Compound, Method, Spacing [Å]
Cu(111) on HfO2(110) (polar orthorhombic hafnia structure), r²SCAN+rVV10, 2.06